Calculated properties

Compound & Symmetry & Functional & Bulk elastic modulus [GPa] \\
\hline
cubic Ba1 O6 Sc1 Sr1 Ti1 & F-43m, #216 & PBEsol & 154 \\
monoclinic As2 Sb1 Te6 Tl3 & C2/m, #12 & r2SCAN & 35 \\
orthorhombic ordered Ta0.25Nb0.75N & Imm2, #44 & PET-OMAD-S (machine-learned potential) & 301 \\
Li4SSe & P4/mmm & PBEsol & 39 \\
tetragonal ordered CuIn0.5Al0.5S2 & I-42m, #121 & PBEsol & 84 \\
ZrTi5Pt4Ni2 & Pm & MACE-MPA-0 (machine-learned potential) & 150 \\
rhombohedral O12 Te3 W1 & R-3, #148 & MACE-MPA-0 (machine-learned potential) & 93 \\
Cr3MoB4 & Cm & PET-OMat-S (machine-learned potential) & 271 \\
AgSeF5 & Cc & HSE06 & 7 \\
monoclinic As1 Cu1 Fr1 & C2/m, #12 & PET-MAD-S 1.6 (machine-learned potential) & 25 \\
Ca3Bi3As2PSeS2 & P1 & MACE-MPA-0 (machine-learned potential) & 49 \\
orthorhombic Mo1 Si2 Ta3 & Fmm2, #42 & PBEsol & 233 \\
Pt2Ni3Cu5 & P-6m2 & SevenNet-0 (machine-learned potential) & 176 \\
rhombohedral lanthanum lutetium oxide & R-3, #148 & PBEsol & 131 \\
triclinic Ca2 O10 Pb3 Ti1 & P-1, #2 & MACE-MPA-0+D3(BJ) (machine-learned potential) & 105 \\
tetragonal Ag1 Cu1 Y3 Zn1 & I4/mmm, #139 & PET-OMAD-S (machine-learned potential) & 68 \\